Computed values

* InGaZnO4 (space group P2/m), Al on Zn's site next to a vacancy of Zn, Ga and Zn ordered in rows, charge 0, spin 1/2, about C1 symmetry, nucleus: In with 6 O at 2.10 to 2.28 Å, 4.62 Å from the atom with the most spin: hybrid DFT (HSE06) (remark: this charge is never the stable one) NQCC of ¹¹⁵In 221 MHz, EFG asymmetry (Vxx − Vyy)/Vzz 0.72, integrated spin magnetization in the atom's Voronoi volume 0.000 electrons, site-projected net spin of s character (PAW sphere) -0.001 electrons
* bixbyite In₂O₃ (space group #206), manganese at the indium position, charge 0, spin 2, on the In site with 6 O at a mean 2.19 Å, about C2 symmetry, nucleus: In with 6 O at 2.14 to 2.20 Å, 3.39 Å from the atom with the most spin, mean of 2 alike: PBEsol on HSE06 geometries NQCC of ¹¹⁵In 150 MHz, integrated spin magnetization in the atom's Voronoi volume 0.006 electrons